Computed values

1. Zr3Ti3CoSe2 (space group P-62m): GGA-PBEsol elastic tensor component C33 231.6 GPa, elastic tensor component C44 99.65 GPa, Poisson's ratio (Voigt–Reuss–Hill average) 0.268
2. TiVMoCo(110) slab (space group #99), 4.3-Å-thick slab: HSE N(E) within ~0.2 eV of EF 0.620 states/eV per atom
3. Mg2ZrO4 (space group I41/amd), Ga substituting for Mg, 1 in 8: HSE calculated largest spacing between adjacent energy levels near the Fermi level 5.261 eV, calculated E_LUMO − E_HOMO 0.000 eV
4. MgZrPtPd (space group #216): r²SCAN mean atomic volume 17.2 Å^3/atom
5. Mn3Co(100) slab (space group #139), 5.2-Å-thick slab: MACE-MPA-0 (machine-learned potential) surface energy per unit area 2.47 J m-2
6. Ti5Ru3 (space group #123): PET-MAD-S 1.6 (machine-learned potential) mean atomic volume 15.2 Å^3/atom
7. NbCu2 (space group P63/mmc), neutral Cu vacancy (site 2 of 2), 36-atom cell: LDA N(E) within ~0.4 eV of EF 1.124 states/eV per atom
8. B3NPAs (space group Cm), neutral N-on-As antisite, 24-atom cell: OFR2 N(E) within ~0.4 eV of EF 0.078 states/eV per atom
9. Hf5CuZn4(101) slab (space group #123), 9.5-Å-thick slab: HSEsol calculated bandgap energy 0.00 eV
10. Ba2Pd4InSn3 (space group #115), neutral vacant Pd site (Va_{Pd}) (site 2 of 3), 30-atom host supercell: SCAN+rVV10 N(E) within ~0.4 eV of EF 0.565 states/eV per atom
11. Ti2RuNiSb2(110) slab (space group #122), 10.6-Å-thick slab: r2SCAN+rVV10 E_vac − E_VBM 4.35 eV
12. Ta3NbMoS10 (space group #8): optB88-vdW (remark: doubtful: the average over energy may be far from the value at the Fermi level itself, and can even change the other way) N(E) within ~0.4 eV of EF 0.541 states/eV per atom